Relaxed structures from a DFT study of the reaction O-H* + SiH2(NMe2)2 → O-SiH2(NMe2)* + HNMe2 (first ligand exchange) on α-cristobalite SiO2(101) with 4.9 single silanols per nm²

They can include metastable forms, forms that only their symmetry keeps from distorting, and reference structures, such as a clean host or a free molecule. Many lattices were held, and may come from another functional. Learned potentials proposed many of the starting structures, and made any amorphous part.

A slab (4 C, 30 H, 2 N, 64 O and 33 Si atoms), relaxed in r2SCAN+rVV10 with the first 40 atoms held:
133
Lattice="12.8567 0 0 -2.0524 12.6918 0 0 0 27.5" pbc="T T F"
H 7.08 2.814 6
H 3.353 5.987 6
H -0.375 9.16 6
H 8.755 12.333 6
H 1.73 0.184 6.474
H 10.859 3.357 6.474
H 7.132 6.53 6.474
H 3.405 9.703 6.474
O 5.86 1.102 7.332
O 2.133 4.275 7.332
O 11.262 7.448 7.332
O 7.535 10.621 7.332
Si 6.589 2.542 7.355
Si 2.862 5.715 7.355
Si -0.866 8.888 7.355
Si 8.264 12.061 7.355
Si 2.254 0.295 7.843
O 9.267 0.518 7.773
Si 11.383 3.467 7.843
O 5.539 3.691 7.773
Si 7.656 6.64 7.843
O 1.812 6.864 7.773
Si 3.929 9.813 7.843
O 10.941 10.037 7.773
O 0 2.816 7.898
O 9.129 5.989 7.898
O 5.402 9.162 7.898
O 1.675 12.335 7.898
Si 5.232 0.017 8.345
O 2.383 1.84 8.29
Si 1.505 3.19 8.345
O 11.512 5.013 8.29
Si 10.634 6.363 8.345
O 7.785 8.186 8.29
Si 6.907 9.536 8.345
O 4.058 11.358 8.29
O 7.806 2.577 8.414
O 4.078 5.75 8.414
O 0.351 8.923 8.414
O 9.481 12.096 8.414
Si 9.106 1.72 8.853
O 10.409 2.675 8.867
Si 5.376 4.894 8.859
O 6.683 5.845 8.867
Si 1.646 8.065 8.851
O 2.955 9.015 8.869
Si 10.783 11.24 8.851
O -0.773 12.196 8.866
O 5.267 0.648 9.828
O 1.538 3.826 9.826
O 10.65 7 9.827
O 6.943 10.148 9.835
O 1.391 7.499 10.342
O 8.916 1.149 10.354
O 5.167 4.355 10.371
O 10.601 10.671 10.352
O 0.062 2.154 11.218
O 9.206 5.322 11.239
O 1.769 11.635 11.216
Si 4.604 0.364 11.266
Si 0.862 3.564 11.261
Si 9.985 6.745 11.271
O 5.466 8.49 11.262
Si 6.271 9.899 11.277
O 3.575 1.565 11.603
O -0.157 4.767 11.602
O 8.964 7.947 11.618
O 5.255 11.117 11.579
Si 9.377 1.348 11.894
Si 5.628 4.533 11.916
Si 1.906 7.663 11.867
Si 11.074 10.882 11.887
O 3.374 7.019 12.004
O 7.108 3.925 12.125
O -0.313 10.266 12.141
O 10.855 0.752 12.154
O 9.471 2.911 12.297
O 2.053 9.221 12.288
O -1.665 12.448 12.273
O 5.749 0.36 12.406
Si 12.404 1.13 12.37
O 2.015 3.551 12.396
Si 8.651 4.302 12.378
O 5.724 6.082 12.375
O 11.15 6.753 12.391
Si 4.883 7.462 12.382
O 7.423 9.899 12.413
Si 1.241 10.616 12.37
Si 3.338 2.686 12.749
O 8.342 0.539 12.838
O 4.599 3.694 12.847
Si -0.394 5.884 12.753
O 0.878 6.88 12.843
Si 8.776 9.075 12.772
O 10.012 10.116 12.827
Si 5.033 12.2 12.77
O -0.23 1.835 13.83
O 8.823 5.001 13.839
O 1.483 11.327 13.822
O 5.018 8.127 13.855
H 4.849 9.075 13.955
H 3.288 1.025 14.243
H 0.681 1.808 14.159
O 3.002 1.944 14.163
O -0.737 5.146 14.165
H 9.731 5.123 14.15
O 8.671 8.408 14.243
H 2.388 11.268 14.164
O 4.781 11.42 14.156
H -0.454 4.228 14.255
H 8.215 7.562 14.31
H 7.186 2.234 14.401
H 7.94 11.002 14.746
H 9.927 0.056 15.027
H 5.461 11.545 14.956
H 9.662 2.558 15.138
C 6.945 2.249 15.472
C 7.794 11.771 15.508
H 6.063 1.621 15.627
H 6.681 3.28 15.74
H 6.494 9.513 16.011
N 6.461 11.616 16.113
C 9.256 2.586 16.16
N 8.055 1.778 16.286
H 8.592 11.67 16.255
H 9.04 3.635 16.401
H 10.03 2.228 16.843
C 6.325 10.299 16.752
Si 8.037 0.303 17.116
H 5.317 10.185 17.159
H 7.052 10.161 17.564
H 4.611 12.666 17.563
H 9.005 0.382 18.241

A slab (4 C, 30 H, 2 N, 64 O and 33 Si atoms), relaxed in r2SCAN+rVV10 with the first 40 atoms held:
133
Lattice="12.8567 0 0 -2.0524 12.6918 0 0 0 27.5" pbc="T T F"
H 7.08 2.814 6
H 3.353 5.987 6
H -0.375 9.16 6
H 8.755 12.333 6
H 1.73 0.184 6.474
H 10.859 3.357 6.474
H 7.132 6.53 6.474
H 3.405 9.703 6.474
O 5.86 1.102 7.332
O 2.133 4.275 7.332
O 11.262 7.448 7.332
O 7.535 10.621 7.332
Si 6.589 2.542 7.355
Si 2.862 5.715 7.355
Si -0.866 8.888 7.355
Si 8.264 12.061 7.355
Si 2.254 0.295 7.843
O 9.267 0.518 7.773
Si 11.383 3.467 7.843
O 5.539 3.691 7.773
Si 7.656 6.64 7.843
O 1.812 6.864 7.773
Si 3.929 9.813 7.843
O 10.941 10.037 7.773
O 0 2.816 7.898
O 9.129 5.989 7.898
O 5.402 9.162 7.898
O 1.675 12.335 7.898
Si 5.232 0.017 8.345
O 2.383 1.84 8.29
Si 1.505 3.19 8.345
O 11.512 5.013 8.29
Si 10.634 6.363 8.345
O 7.785 8.186 8.29
Si 6.907 9.536 8.345
O 4.058 11.358 8.29
O 7.806 2.577 8.414
O 4.078 5.75 8.414
O 0.351 8.923 8.414
O 9.481 12.096 8.414
Si 1.644 8.066 8.849
Si 10.78 11.239 8.849
Si 9.108 1.722 8.85
O 10.409 2.678 8.864
Si 5.377 4.893 8.859
O 6.681 5.847 8.866
O 2.955 9.012 8.869
O -0.772 12.192 8.866
O 5.263 0.627 9.838
O 1.547 3.835 9.821
O 10.669 7.01 9.82
O 6.933 10.132 9.848
O 8.935 1.151 10.349
O 1.373 7.503 10.338
O 10.568 10.663 10.342
O 5.185 4.34 10.368
O 0.131 2.118 11.206
O 9.21 5.327 11.205
Si 4.634 0.352 11.296
Si 0.889 3.548 11.259
Si 10.003 6.738 11.257
O 5.477 8.49 11.302
Si 6.284 9.898 11.307
O 1.803 11.62 11.275
O 3.599 1.549 11.633
O -0.157 4.727 11.608
O 8.983 7.939 11.609
O 5.295 11.125 11.64
Si 9.428 1.367 11.877
Si 5.662 4.517 11.909
O 3.372 6.986 11.949
Si 1.902 7.637 11.858
Si 11.09 10.85 11.863
O -0.3 10.204 12.035
O 10.902 0.75 12.114
O 7.146 3.919 12.122
O 9.541 2.935 12.262
O 5.752 6.073 12.349
O 2.061 9.182 12.325
O -1.629 12.409 12.266
O 5.796 0.379 12.415
Si 12.454 1.101 12.357
O 2.051 3.562 12.385
Si 8.69 4.303 12.358
O 11.163 6.733 12.383
Si 4.87 7.425 12.368
O 7.448 9.89 12.441
Si 1.232 10.576 12.381
O 8.389 0.593 12.83
Si 3.363 2.69 12.757
O 4.636 3.685 12.847
Si -0.39 5.851 12.751
O 0.89 6.838 12.838
Si 8.801 9.055 12.768
O 10.043 10.087 12.829
Si 5.09 12.243 12.806
O -0.181 1.805 13.815
O 8.892 5.022 13.811
O 4.936 8.05 13.868
O 1.376 11.257 13.851
H 4.252 8.691 14.126
H 0.727 1.767 14.152
O 2.994 1.983 14.181
H 9.798 5.014 14.156
O -0.746 5.129 14.166
H 8.545 7.387 14.224
O 8.64 8.348 14.223
O 4.965 11.566 14.226
H -0.438 4.221 14.284
H 3.392 1.121 14.353
H 2.05 10.867 14.433
H 6.395 9.676 14.748
H 6.429 1.072 14.797
H 3.465 10.018 15.075
H 7.295 11.818 15.117
N 6.29 10.052 15.693
Si 4.502 10.94 15.755
C 6.202 1.107 15.857
H 8.338 10.569 15.859
C 7.361 11.057 15.895
H 5.229 1.604 15.979
H 6.95 1.753 16.341
H 5.671 8.184 16.43
H 7.43 8.478 16.511
N 4.137 12.479 16.466
C 6.442 8.926 16.634
H 7.222 11.525 16.872
H 4.344 10.233 17.083
H 6.319 9.298 17.651
C 3.756 12.604 17.863
H 4.816 0.375 17.958
H 3.727 11.628 18.346
H 6.519 0.551 18.408

A slab (4 C, 30 H, 2 N, 64 O and 33 Si atoms), relaxed in r2SCAN+rVV10 with the first 40 atoms held:
133
Lattice="12.8567 0 0 -2.0524 12.6918 0 0 0 27.5" pbc="T T F"
H 7.08 2.814 6
H 3.353 5.987 6
H -0.375 9.16 6
H 8.755 12.333 6
H 1.73 0.184 6.474
H 10.859 3.357 6.474
H 7.132 6.53 6.474
H 3.405 9.703 6.474
O 5.86 1.102 7.332
O 2.133 4.275 7.332
O 11.262 7.448 7.332
O 7.535 10.621 7.332
Si 6.589 2.542 7.355
Si 2.862 5.715 7.355
Si -0.866 8.888 7.355
Si 8.264 12.061 7.355
Si 2.254 0.295 7.843
O 9.267 0.518 7.773
Si 11.383 3.467 7.843
O 5.539 3.691 7.773
Si 7.656 6.64 7.843
O 1.812 6.864 7.773
Si 3.929 9.813 7.843
O 10.941 10.037 7.773
O 0 2.816 7.898
O 9.129 5.989 7.898
O 5.402 9.162 7.898
O 1.675 12.335 7.898
Si 5.232 0.017 8.345
O 2.383 1.84 8.29
Si 1.505 3.19 8.345
O 11.512 5.013 8.29
Si 10.634 6.363 8.345
O 7.785 8.186 8.29
Si 6.907 9.536 8.345
O 4.058 11.358 8.29
O 7.806 2.577 8.414
O 4.078 5.75 8.414
O 0.351 8.923 8.414
O 9.481 12.096 8.414
Si 1.644 8.066 8.849
Si 10.781 11.239 8.849
Si 9.108 1.721 8.852
O 10.409 2.678 8.865
Si 5.378 4.893 8.858
O 6.682 5.847 8.866
O 2.955 9.012 8.869
O -0.773 12.193 8.866
O 5.254 0.636 9.833
O 1.545 3.838 9.82
O 10.671 7.007 9.821
O 6.933 10.133 9.848
O 1.376 7.505 10.34
O 10.576 10.665 10.344
O 8.936 1.153 10.353
O 5.187 4.34 10.368
O 0.129 2.124 11.208
O 9.208 5.327 11.21
Si 4.628 0.363 11.292
Si 0.886 3.555 11.258
Si 10 6.739 11.256
O 5.471 8.495 11.302
Si 6.281 9.901 11.307
O 1.799 11.63 11.281
O 3.592 1.558 11.635
O -0.161 4.734 11.605
O 8.982 7.943 11.599
O 5.295 11.131 11.641
Si 9.426 1.366 11.883
Si 5.661 4.523 11.909
Si 1.9 7.643 11.86
Si 11.091 10.854 11.867
O 3.37 6.991 11.962
O 10.903 0.756 12.123
O 7.143 3.924 12.13
O -0.299 10.212 12.053
O 9.535 2.933 12.268
O 5.753 6.08 12.342
O 2.062 9.188 12.325
O -1.631 12.413 12.27
O 5.803 0.401 12.395
Si 12.455 1.107 12.361
O 2.046 3.574 12.385
Si 8.689 4.304 12.363
O 11.157 6.737 12.386
Si 4.87 7.431 12.371
O 7.445 9.888 12.442
Si 1.237 10.584 12.389
Si -0.393 5.857 12.75
O 8.393 0.584 12.839
Si 3.358 2.702 12.758
O 4.632 3.694 12.847
O 0.885 6.845 12.838
Si 8.8 9.054 12.763
O 10.039 10.089 12.828
Si 5.081 12.249 12.805
O -0.17 1.812 13.816
O 8.897 5.021 13.816
O 4.945 8.058 13.871
O 1.397 11.267 13.857
H 0.741 1.777 14.148
H 4.253 8.684 14.136
O 2.983 2.003 14.183
H 9.806 5.017 14.153
O -0.75 5.13 14.164
H 8.561 7.375 14.212
O 8.646 8.338 14.213
O 4.906 11.566 14.216
H -0.431 4.226 14.282
H 3.4 1.156 14.382
H 2.061 10.871 14.446
H 5.957 0.989 14.698
H 6.372 9.701 14.724
H 7.292 11.852 15.001
H 3.466 10.055 15.209
N 6.316 10.101 15.663
H 8.373 10.613 15.704
C 6.09 1.132 15.767
Si 4.536 10.997 15.798
C 7.401 11.104 15.786
H 6.942 1.812 15.917
H 5.198 1.651 16.147
H 7.47 8.518 16.439
H 5.703 8.274 16.503
N 4.218 12.563 16.468
C 6.508 8.997 16.624
H 7.319 11.589 16.762
H 4.465 10.348 17.161
H 6.471 9.401 17.636
C 6.166 0.09 17.901
H 5.167 0.458 18.177
H 6.892 0.848 18.231
H 4.3 11.858 18.448

A slab (4 C, 30 H, 2 N, 64 O and 33 Si atoms), relaxed in r2SCAN+rVV10 with the first 40 atoms held:
133
Lattice="12.8567 0 0 -2.0524 12.6918 0 0 0 27.5" pbc="T T F"
H 7.08 2.814 6
H 3.353 5.987 6
H -0.375 9.16 6
H 8.755 12.333 6
H 1.73 0.184 6.474
H 10.859 3.357 6.474
H 7.132 6.53 6.474
H 3.405 9.703 6.474
O 5.86 1.102 7.332
O 2.133 4.275 7.332
O 11.262 7.448 7.332
O 7.535 10.621 7.332
Si 6.589 2.542 7.355
Si 2.862 5.715 7.355
Si -0.866 8.888 7.355
Si 8.264 12.061 7.355
Si 2.254 0.295 7.843
O 9.267 0.518 7.773
Si 11.383 3.467 7.843
O 5.539 3.691 7.773
Si 7.656 6.64 7.843
O 1.812 6.864 7.773
Si 3.929 9.813 7.843
O 10.941 10.037 7.773
O 0 2.816 7.898
O 9.129 5.989 7.898
O 5.402 9.162 7.898
O 1.675 12.335 7.898
Si 5.232 0.017 8.345
O 2.383 1.84 8.29
Si 1.505 3.19 8.345
O 11.512 5.013 8.29
Si 10.634 6.363 8.345
O 7.785 8.186 8.29
Si 6.907 9.536 8.345
O 4.058 11.358 8.29
O 7.806 2.577 8.414
O 4.078 5.75 8.414
O 0.351 8.923 8.414
O 9.481 12.096 8.414
Si 1.644 8.066 8.849
Si 10.78 11.239 8.849
Si 9.108 1.721 8.852
O 10.409 2.677 8.864
Si 5.378 4.893 8.859
O 6.682 5.847 8.866
O 2.955 9.012 8.869
O -0.773 12.193 8.866
O 5.256 0.633 9.834
O 1.546 3.836 9.82
O 10.671 7.007 9.821
O 6.934 10.133 9.848
O 1.373 7.504 10.338
O 10.576 10.665 10.344
O 8.934 1.152 10.352
O 5.187 4.341 10.368
O 0.131 2.119 11.207
O 9.213 5.323 11.209
Si 4.631 0.358 11.294
Si 0.888 3.55 11.259
Si 10.004 6.736 11.257
O 5.477 8.49 11.3
Si 6.284 9.898 11.307
O 1.803 11.624 11.279
O 3.595 1.552 11.638
O -0.16 4.728 11.606
O 8.984 7.939 11.602
O 5.296 11.125 11.644
Si 9.426 1.363 11.882
Si 5.663 4.521 11.91
Si 1.902 7.638 11.858
Si 11.093 10.852 11.867
O 3.373 6.987 11.95
O -0.296 10.209 12.05
O 10.903 0.752 12.118
O 7.145 3.923 12.126
O 9.537 2.93 12.269
O 5.753 6.077 12.348
O 2.063 9.183 12.326
O -1.63 12.41 12.272
O 5.805 0.392 12.399
Si 12.455 1.103 12.36
O 2.049 3.569 12.384
Si 8.691 4.301 12.362
O 11.162 6.734 12.385
Si 4.87 7.428 12.368
O 7.448 9.886 12.442
Si 1.239 10.579 12.388
O 8.394 0.582 12.839
Si 3.36 2.697 12.759
O 4.635 3.689 12.846
Si -0.39 5.852 12.75
O 0.89 6.838 12.837
Si 8.803 9.051 12.764
O 10.043 10.086 12.828
Si 5.085 12.244 12.808
O -0.176 1.81 13.815
O 8.898 5.02 13.814
O 4.938 8.056 13.867
O 1.399 11.263 13.855
H 4.251 8.69 14.129
H 0.733 1.773 14.151
O 2.985 2.002 14.186
H 9.806 5.014 14.154
O -0.747 5.127 14.165
H 8.561 7.376 14.215
O 8.649 8.338 14.215
O 4.919 11.562 14.222
H -0.431 4.223 14.283
H 3.403 1.155 14.388
H 2.061 10.865 14.444
H 5.951 0.969 14.717
H 6.389 9.701 14.717
H 7.293 11.851 15.059
H 3.471 10.035 15.182
N 6.318 10.08 15.664
H 8.372 10.598 15.741
C 6.073 1.102 15.789
Si 4.534 10.971 15.792
C 7.397 11.084 15.826
H 6.919 1.786 15.954
H 5.174 1.61 16.167
H 5.718 8.216 16.43
H 7.478 8.504 16.445
N 4.205 12.527 16.478
C 6.498 8.956 16.604
H 7.303 11.542 16.812
H 4.451 10.303 17.146
H 6.412 9.331 17.623
C 6.131 0.036 17.912
H 5.119 0.37 18.183
H 6.832 0.811 18.256
H 4.288 11.804 18.451

A slab (4 C, 30 H, 2 N, 64 O and 33 Si atoms), relaxed in r2SCAN+rVV10 with the first 40 atoms held:
133
Lattice="12.8567 0 0 -2.0524 12.6918 0 0 0 27.5" pbc="T T F"
H 7.08 2.814 6
H 3.353 5.987 6
H -0.375 9.16 6
H 8.755 12.333 6
H 1.73 0.184 6.474
H 10.859 3.357 6.474
H 7.132 6.53 6.474
H 3.405 9.703 6.474
O 5.86 1.102 7.332
O 2.133 4.275 7.332
O 11.262 7.448 7.332
O 7.535 10.621 7.332
Si 6.589 2.542 7.355
Si 2.862 5.715 7.355
Si -0.866 8.888 7.355
Si 8.264 12.061 7.355
Si 2.254 0.295 7.843
O 9.267 0.518 7.773
Si 11.383 3.467 7.843
O 5.539 3.691 7.773
Si 7.656 6.64 7.843
O 1.812 6.864 7.773
Si 3.929 9.813 7.843
O 10.941 10.037 7.773
O 0 2.816 7.898
O 9.129 5.989 7.898
O 5.402 9.162 7.898
O 1.675 12.335 7.898
Si 5.232 0.017 8.345
O 2.383 1.84 8.29
Si 1.505 3.19 8.345
O 11.512 5.013 8.29
Si 10.634 6.363 8.345
O 7.785 8.186 8.29
Si 6.907 9.536 8.345
O 4.058 11.358 8.29
O 7.806 2.577 8.414
O 4.078 5.75 8.414
O 0.351 8.923 8.414
O 9.481 12.096 8.414
Si 9.108 1.721 8.85
Si 1.643 8.062 8.849
Si 10.778 11.238 8.846
O 10.409 2.677 8.865
Si 5.379 4.895 8.856
O 6.684 5.848 8.863
O 2.951 9.015 8.869
O -0.772 12.19 8.868
O 5.256 0.642 9.828
O 1.562 3.821 9.83
O 10.702 7.008 9.816
O 6.898 10.14 9.855
O 1.37 7.472 10.325
O 10.542 10.658 10.332
O 8.94 1.153 10.353
O 5.215 4.336 10.365
O 0.165 2.09 11.21
O 9.244 5.312 11.186
Si 10.037 6.725 11.247
Si 4.634 0.387 11.291
Si 0.918 3.523 11.273
O 5.493 8.482 11.322
Si 6.301 9.877 11.341
O 1.827 11.646 11.303
O 3.605 1.582 11.633
O -0.14 4.694 11.621
O 9.015 7.919 11.588
Si 1.939 7.607 11.833
Si -1.75 10.817 11.838
O 5.321 11.097 11.765
Si 9.463 1.364 11.872
Si 5.694 4.538 11.901
O 3.405 6.955 11.891
O -0.281 10.162 11.937
O 10.931 0.736 12.097
O 7.177 3.926 12.138
O 9.577 2.929 12.261
Si 8.727 4.298 12.343
O 5.79 6.083 12.349
O 2.07 9.16 12.268
Si 1.24 10.542 12.332
O -1.605 12.37 12.26
O 5.834 0.449 12.371
Si 12.486 1.066 12.353
O 2.058 3.538 12.422
O 11.189 6.712 12.383
Si 4.872 7.43 12.408
O 7.502 9.868 12.434
Si -0.356 5.836 12.747
O 8.423 0.609 12.846
Si 3.401 2.705 12.787
O 4.669 3.711 12.841
O 0.927 6.815 12.829
Si 8.838 9.024 12.759
O 10.096 10.038 12.828
Si 5.096 12.306 12.807
O -0.146 1.755 13.817
O 8.968 5.019 13.798
O 1.364 11.212 13.811
O 4.776 8.082 13.855
H 9.884 4.98 14.117
H 8.822 7.286 14.124
H 0.751 1.672 14.172
O 3.131 2.02 14.229
O -0.725 5.128 14.172
O 8.707 8.245 14.187
H -0.371 4.24 14.31
O 4.847 11.778 14.311
H 3.84 1.438 14.6
H 6.721 1.944 14.565
H 5.427 7.9 14.643
H 1.451 10.612 14.556
H 6.887 5.739 15.219
H 5.539 2.962 15.385
C 6.155 2.064 15.492
H 7.234 8.027 15.604
N 5.288 0.898 15.724
Si 4.06 12.052 15.702
N 6.33 7.649 15.878
H 3.052 11.004 15.975
C 6.432 6.209 16.093
H 5.427 5.795 16.222
H 6.863 2.225 16.319
H 5.814 9.441 16.826
H 5.076 12.023 16.789
C 4.498 1.08 16.95
H 3.872 1.972 16.852
H 7.027 5.954 16.982
C 5.804 8.369 17.032
H 3.84 0.221 17.104
H 4.769 8.063 17.208
H 5.13 1.203 17.843
H 6.381 8.179 17.949

A slab (4 C, 30 H, 2 N, 64 O and 33 Si atoms), relaxed in r2SCAN+rVV10 with the first 40 atoms held:
133
Lattice="12.8567 0 0 -2.0524 12.6918 0 0 0 27.5" pbc="T T F"
H 7.08 2.814 6
H 3.353 5.987 6
H -0.375 9.16 6
H 8.755 12.333 6
H 1.73 0.184 6.474
H 10.859 3.357 6.474
H 7.132 6.53 6.474
H 3.405 9.703 6.474
O 5.86 1.102 7.332
O 2.133 4.275 7.332
O 11.262 7.448 7.332
O 7.535 10.621 7.332
Si 6.589 2.542 7.355
Si 2.862 5.715 7.355
Si -0.866 8.888 7.355
Si 8.264 12.061 7.355
Si 2.254 0.295 7.843
O 9.267 0.518 7.773
Si 11.383 3.467 7.843
O 5.539 3.691 7.773
Si 7.656 6.64 7.843
O 1.812 6.864 7.773
Si 3.929 9.813 7.843
O 10.941 10.037 7.773
O 0 2.816 7.898
O 9.129 5.989 7.898
O 5.402 9.162 7.898
O 1.675 12.335 7.898
Si 5.232 0.017 8.345
O 2.383 1.84 8.29
Si 1.505 3.19 8.345
O 11.512 5.013 8.29
Si 10.634 6.363 8.345
O 7.785 8.186 8.29
Si 6.907 9.536 8.345
O 4.058 11.358 8.29
O 7.806 2.577 8.414
O 4.078 5.75 8.414
O 0.351 8.923 8.414
O 9.481 12.096 8.414
Si 9.106 1.72 8.853
O 10.409 2.674 8.865
Si 5.376 4.894 8.858
O 6.683 5.845 8.866
Si 1.646 8.065 8.851
O 2.955 9.014 8.868
Si 10.782 11.239 8.851
O -0.774 12.196 8.865
O 5.266 0.648 9.828
O 1.537 3.826 9.826
O 10.651 7.003 9.825
O 6.945 10.146 9.835
O 1.393 7.5 10.343
O 8.916 1.152 10.355
O 5.168 4.352 10.369
O 10.602 10.669 10.351
O 0.066 2.156 11.223
O 9.206 5.324 11.231
O 1.765 11.636 11.215
Si 4.601 0.364 11.265
Si 0.864 3.566 11.263
Si 9.985 6.748 11.268
O 5.462 8.496 11.266
Si 6.272 9.902 11.278
O 3.572 1.565 11.601
O -0.154 4.77 11.602
O 8.964 7.949 11.616
O 5.261 11.126 11.572
Si 9.379 1.355 11.893
Si 5.631 4.533 11.913
Si 1.907 7.665 11.868
Si 11.074 10.881 11.885
O 3.375 7.019 12.004
O 10.856 0.752 12.147
O 7.112 3.927 12.123
O -0.313 10.264 12.14
O 9.478 2.917 12.297
O 2.054 9.223 12.288
O -1.664 12.447 12.269
O 5.745 0.357 12.406
Si 12.405 1.129 12.371
O 2.019 3.555 12.396
Si 8.655 4.307 12.375
O 5.726 6.082 12.367
O 11.15 6.756 12.388
Si 4.883 7.462 12.383
O 7.423 9.898 12.416
Si 1.24 10.617 12.37
Si 3.339 2.686 12.748
O 8.34 0.551 12.835
O 4.603 3.692 12.844
Si -0.395 5.887 12.753
O 0.877 6.883 12.843
Si 8.775 9.073 12.774
O 10.01 10.117 12.826
Si 5.036 12.206 12.766
O -0.234 1.827 13.834
O 8.828 5.016 13.831
O 1.479 11.33 13.822
O 5.019 8.118 13.86
H 4.86 9.066 13.968
H 3.285 1.024 14.24
H 0.674 1.796 14.171
O 3.005 1.946 14.163
H 9.735 5.119 14.152
O -0.746 5.152 14.164
O 8.673 8.402 14.243
H 2.381 11.268 14.17
O 4.799 11.425 14.153
H -0.446 4.241 14.271
H 8.259 7.533 14.301
H 7.095 2.209 14.412
H 8.012 11.22 14.595
H 5.51 11.553 14.925
H 9.963 0.225 15.074
H 9.51 2.681 15.221
C 7.859 11.891 15.444
C 6.817 2.155 15.472
H 5.993 1.443 15.57
H 6.448 3.145 15.77
H 6.697 9.547 15.845
N 6.542 11.638 16.049
C 9.071 2.662 16.229
H 8.672 11.728 16.164
N 7.94 1.754 16.306
H 8.759 3.686 16.472
C 6.476 10.285 16.622
H 9.851 2.362 16.934
H 5.472 10.096 17.01
Si 8.026 0.256 17.094
H 7.202 10.147 17.434
H 4.628 12.506 17.526
H 8.978 0.381 18.229

A slab (4 C, 30 H, 2 N, 64 O and 33 Si atoms), relaxed in r2SCAN+rVV10 with the first 40 atoms held:
133
Lattice="12.8567 0 0 -2.0524 12.6918 0 0 0 27.5" pbc="T T F"
H 7.08 2.814 6
H 3.353 5.987 6
H -0.375 9.16 6
H 8.755 12.333 6
H 1.73 0.184 6.474
H 10.859 3.357 6.474
H 7.132 6.53 6.474
H 3.405 9.703 6.474
O 5.86 1.102 7.332
O 2.133 4.275 7.332
O 11.262 7.448 7.332
O 7.535 10.621 7.332
Si 6.589 2.542 7.355
Si 2.862 5.715 7.355
Si -0.866 8.888 7.355
Si 8.264 12.061 7.355
Si 2.254 0.295 7.843
O 9.267 0.518 7.773
Si 11.383 3.467 7.843
O 5.539 3.691 7.773
Si 7.656 6.64 7.843
O 1.812 6.864 7.773
Si 3.929 9.813 7.843
O 10.941 10.037 7.773
O 0 2.816 7.898
O 9.129 5.989 7.898
O 5.402 9.162 7.898
O 1.675 12.335 7.898
Si 5.232 0.017 8.345
O 2.383 1.84 8.29
Si 1.505 3.19 8.345
O 11.512 5.013 8.29
Si 10.634 6.363 8.345
O 7.785 8.186 8.29
Si 6.907 9.536 8.345
O 4.058 11.358 8.29
O 7.806 2.577 8.414
O 4.078 5.75 8.414
O 0.351 8.923 8.414
O 9.481 12.096 8.414
Si 9.107 1.721 8.851
O 10.409 2.676 8.864
Si 5.377 4.89 8.851
O 6.679 5.847 8.865
Si 1.65 8.065 8.854
O 2.954 9.019 8.866
Si 10.782 11.238 8.855
O -0.774 12.196 8.866
O 5.253 0.666 9.817
O 1.528 3.83 9.825
O 10.666 7.019 9.816
O 6.893 10.165 9.834
O 5.179 4.292 10.339
O 8.926 1.158 10.355
O 1.444 7.487 10.35
O 10.601 10.67 10.359
O 0.067 2.173 11.247
O 9.171 5.363 11.189
Si 9.97 6.774 11.243
O 1.744 11.686 11.23
Si 4.578 0.416 11.255
Si 0.856 3.59 11.266
O 5.435 8.553 11.315
Si 6.23 9.965 11.294
O 3.544 1.621 11.571
O -0.166 4.798 11.591
O 8.957 7.986 11.57
O 5.247 11.198 11.629
Si 9.387 1.394 11.889
Si 5.647 4.522 11.873
Si 1.915 7.693 11.888
Si 11.065 10.881 11.899
O 7.126 3.923 12.127
O 3.377 7.061 12.128
O 10.852 0.778 12.169
O 5.763 6.092 12.212
O -0.317 10.288 12.166
O 9.517 2.967 12.254
Si 8.666 4.336 12.344
O 2.044 9.259 12.259
O -1.691 12.448 12.282
O 5.728 0.458 12.383
Si 12.403 1.142 12.391
O 2.011 3.606 12.4
O 11.116 6.773 12.384
Si 4.916 7.458 12.401
O 7.422 9.974 12.395
Si 1.24 10.652 12.381
Si 3.334 2.73 12.734
Si -0.414 5.916 12.738
Si 8.734 9.092 12.733
O 8.329 0.64 12.843
O 4.605 3.729 12.829
O 0.849 6.921 12.835
O 10.008 10.087 12.838
Si 5.007 12.314 12.794
O 8.891 5.066 13.79
O 1.502 11.346 13.835
O -0.222 1.831 13.855
O 5.09 8.026 13.908
O 3.002 1.984 14.147
H 9.801 5.033 14.123
O -0.779 5.181 14.149
O 8.407 8.349 14.147
H 0.69 1.8 14.182
H 8.673 7.424 14.227
H 5.992 8.216 14.194
H 2.408 11.277 14.176
O 4.708 11.655 14.223
H 3.335 1.083 14.25
H -0.416 4.298 14.293
H 7.18 2.315 14.389
H 7.966 11.137 14.734
H 9.96 0.181 15.048
H 5.423 11.678 14.962
H 9.657 2.648 15.11
C 6.94 2.336 15.46
C 7.834 11.89 15.516
H 6.066 1.701 15.62
H 6.668 3.367 15.721
C 9.25 2.693 16.132
H 6.588 9.628 16.063
N 6.516 11.728 16.144
H 8.652 11.777 16.242
N 8.056 1.881 16.275
H 9.029 3.745 16.356
H 10.029 2.352 16.819
C 6.393 10.419 16.793
Si 8.062 0.413 17.123
H 5.381 10.287 17.182
H 6.695 0.065 17.573
H 7.11 10.296 17.618
H 9.018 0.539 18.257
